{"formula": "Y2IrCuC", "sg": "P4/mmm", "case": "on the lattice of Y2IrAuC", "xc": "r²SCAN+SOC", "density of states within about 0.2 eV of the Fermi level [states/eV per atom]": 0.296}
{"formula": "SnGe8Si3", "sg": "Pmm2", "xc": "PET-MAD-S 1.6 (machine-learned potential)", "shear modulus (Hill average) [GPa]": 39.45, "Young's modulus (Hill average) [GPa]": 98.85, "Poisson's ratio (Hill average)": 0.253, "Vickers hardness (empirical estimate) [GPa]": 5.957, "longitudinal speed of sound in a polycrystal [km/s]": 5.035, "transverse speed of sound in a polycrystal [km/s]": 2.896}
{"formula": "Na2YLiI5Br", "sg": "P1", "xc": "DFT-PBEsol", "elastic Debye temperature [K]": 123.0}
{"formula": "monoclinic PbSnZn₂Mg₂O₈", "sg": "C2/m", "case": "on the lattice of Mg2Zn2SnGeO8", "xc": "DFT (r2SCAN)", "computed band gap [eV]": 2.22}
{"formula": "C54 TiSi₂", "sg": "Fddd", "case": "+1.2% uniaxial strain along [100]", "xc": "HSEsol", "density of states within about 0.2 eV of the Fermi level [states/eV per atom]": 0.273, "energy relative to the unstrained cell [meV/atom]": 1.891, "uniaxial stress, positive in tension [GPa]": 3.792}
{"formula": "tetragonal ZnHg₂CdTe₄", "sg": "P-4m2", "case": "-1% biaxial strain in the (110) plane", "xc": "r²SCAN+rVV10+SOC", "volume [Å³ per atom]": 32.5}
{"formula": "tetragonal BeBa₂N₂", "sg": "I4/mmm", "xc": "TASK", "computed smallest direct gap [eV]": 1.772}
{"formula": "cubic CdNiNb", "sg": "F-43m", "xc": "hybrid DFT (HSE06)", "computed band gap [eV]": 0.00}
{"formula": "rhombohedral ZnBeSe₂", "sg": "R3m", "case": "+1% uniaxial strain along [0001]", "xc": "DFT (r2SCAN)", "lattice constant a [Å]": 3.823, "lattice constant c [Å]": 19.03, "density [g/cm³]": 4.803, "mean distance to the nearest neighbour [Å]": 2.298, "shortest distance from Zn to its first shell of neighbours [Å]": 2.406, "longest distance from Zn to its first shell of neighbours [Å]": 2.451}
{"formula": "monoclinic PtSn₂S₄Se₂", "sg": "C2/m", "case": "-0.5% biaxial strain in the (100) plane", "xc": "HSE06+D3(BJ)", "computed band gap [eV]": 1.18}
{"formula": "Nb2W3", "sg": "R-3m", "xc": "DFT-PBEsol", "lowest optical phonon at the zone centre (negative if imaginary) [cm⁻¹]": 159.7}
{"formula": "trigonal ZnNiBaF₆", "sg": "P312", "xc": "MACE-MPA-0 (machine-learned potential)", "volume [Å³ per atom]": 16.1}
{"formula": "tetragonal Zr₂HfTi", "sg": "P4/mmm", "case": "on the lattice of ScHfZr2", "xc": "HISS+SOC", "density of states within about 0.2 eV of the Fermi level [states/eV per atom]": 1.200, "mean Fermi velocity [10⁵ m/s]": 3.796}
{"formula": "LiNbO3-type MgSiO₃", "case": "at 1.5 GPa", "xc": "DFT-PBEsol", "lowest optical phonon at the zone centre (negative if imaginary) [cm⁻¹]": 272.6, "mean lattice thermal conductivity at 300 K [W/(m K)]": 21.13, "lattice thermal conductivity across the c axis at 300 K [W/(m K)]": 21.46, "lattice thermal conductivity along the c axis at 300 K [W/(m K)]": 20.48, "mean lattice thermal conductivity at 300 K with a single isotope of each element [W/(m K)]": 21.48, "observed": "MgSiO3 (enstatite, Pbca) at ambient pressure: thermal conductivity = 4.5 W/(m K) (298 K, average of literature measurements, mostly 20-35 C), thermal conductivity = 4.34 W/(m K) (293 K)"}
{"formula": "monoclinic La₆As₂SbBi₃", "sg": "C2/m", "xc": "HISS", "density of states within about 0.4 eV of the Fermi level [states/eV per atom]": 0.085}
{"formula": "Cd2SO", "sg": "Pmc21", "xc": "DFT-PBEsol", "highest zone-centre vibration of the computed cell [cm⁻¹]": 427.7, "energy of mixing from CdS and CdO in the P63mc structure [meV/atom]": 29.49}